First-principles data

Formula, Space group, Case, Method, Work function [eV]
Mo2 Rh1 Ta3(010), "Cmmm, orthorhombic", d_slab = 6.7 Å, HSE06, 4.72